Simulation summary

[r²SCAN] TaPd8Cu6 (space group No. 162): net spin moment = 0.00 μ_B/atom
[r²SCAN+rVV10] Sc18Sn4N17 (space group R-3m): net spin moment = 0.00 μ_B/atom
[r²SCAN] Zr3WN6 (space group No. 206): net spin moment = 0.00 μ_B/atom
[r²SCAN] Hf3Os2Sn2 (space group No. 139): net spin moment = 0.00 μ_B/atom
[r²SCAN] ThMnNi4 (space group No. 216): net spin moment = 0.85 μ_B/atom
[r²SCAN] CdAl3SiP5 (space group No. 4): net spin moment = 0.00 μ_B/atom
[r²SCAN+rVV10] SbCNS3F6 (space group No. 2) (remark: the magnetic order is undecided): net spin moment = 0.08 μ_B/atom
[r²SCAN] Ba5In2Hf2O11F2 (space group No. 139): net spin moment = 0.00 μ_B/atom
[r²SCAN+rVV10] Pb3Ti2O7 (space group No. 25): net spin moment = 0.00 μ_B/atom
[r²SCANh] Ag2GaBO4 (space group No. 82): net spin moment = 0.00 μ_B/atom
[r²SCAN] V7Ge4 (space group No. 194): net spin moment = 0.00 μ_B/atom
[r²SCAN+rVV10] Cs2AgVTeS3 (space group No. 9): net spin moment = 0.00 μ_B/atom
[HSE] MgHf2O5 (space group Cmcm): net spin moment = 0.00 μ_B/atom
[HSE] holmium sesquisulfide (Ho2S3) (space group No. 167) (remark: 4f moments left out): net spin moment = 0.00 μ_B/atom
[r²SCAN] VP2O7 (space group No. 15): net spin moment = 0.00 μ_B/atom
[r²SCAN] Hf12PbGe4C6Bi (space group No. 174): net spin moment = 0.00 μ_B/atom